Calculated properties

DFT (r2SCAN) gives Sn on Cd's site at the Te core of the 30° Shockley partial in CdTe (space group F-43m) (Burgers vector 1/6⟨112⟩, line along ⟨110⟩, glide plane (111), lowest core structure found, one defect per 18.5 Å of line) (remark: not checked against measurements; includes the potential of a charged line, which depends on the cell) a +2/+1 charge-state transition energy at the dislocation core, referenced to the bulk valence band edge of 0.75 eV and a +1/0 charge-state transition energy at the dislocation core, referenced to the bulk valence band edge of 0.90 eV.
DFT (r2SCAN) gives O replacing As at the Ga-core Frank partial of vacancy type in GaAs (gallium arsenide) (space group F-43m) (partial with b = 1/3⟨111⟩ bounding a (111) stacking fault, ξ ∥ ⟨110⟩, lowest-energy core of those found, 1 defect per 16.0 Å of line length) (remark: not checked against measurements) a (+1/-1) transition level above the bulk valence band maximum for the defect in bulk material of 0.72 eV.
DFT (r2SCAN) predicts that Si_P at the In core of the perfect 60° dislocation in InP (indium phosphide) (space group F-43m) (Burgers vector 1/2⟨110⟩, line along ⟨110⟩, glide plane (111), core structure: glide set, with a 5/7 ring and a single period, one defect per 16.7 Å of line) (remark: not checked against measurements) has a (0/-1) transition level above the bulk valence band maximum for the defect in bulk material of 0.08 eV.
DFT (r2SCAN) gives interstitial Cu at the threading edge (a-type) dislocation in GaN (space group P63mc) (Burgers vector 1/3⟨11-20⟩, line along [0001], glide plane (1-100), core structure: 8 ring, one defect per 10.4 Å of line) (remark: not checked against measurements) a +1/0 charge-state transition energy at the dislocation core, referenced to the bulk valence band edge of 1.45 eV and a 0/-1 charge-state transition energy at the dislocation core, referenced to the bulk valence band edge of 1.49 eV.
HSE06 on r²SCAN geometries predicts that Si-site Ag impurity at the 90-degree Shockley partial dislocation in Si (silicon) (space group Fd-3m) (Burgers vector 1/6⟨112⟩, line along ⟨110⟩, glide plane (111), core structure: glide set, with the double-period reconstruction, one defect per 15.4 Å of line) (remark: not checked against measurements) has a (-1/-2) transition level above the bulk valence band maximum for the defect in bulk material of 1.13 eV.
DFT (r2SCAN) gives Cu on Zn's site at the Zn core of the 30° Shockley partial in ZnS (space group F-43m) (Burgers vector 1/6⟨112⟩, line along ⟨110⟩, glide plane (111), core structure: glide set, unreconstructed, one defect per 15.2 Å of line) (remark: not checked against measurements) a (0/-1) transition level above the bulk valence band maximum for the defect in bulk material of 0.71 eV.
DFT (r2SCAN) predicts that nickel interstitial at an a-type edge dislocation threading along [0001] in SiC (silicon carbide) (space group P63mc) (polytype 4H, 1/3⟨11-20⟩(1-100) slip system, ξ = [0001], minimum-energy core among those found, linear defect density of 1 per 10.1 Å) (remark: not checked against measurements) has a 0/-1 charge-state transition energy at the dislocation core, referenced to the bulk valence band edge of 1.29 eV and a (+1/0) transition level above the bulk valence band maximum for the defect in bulk material of 0.23 eV.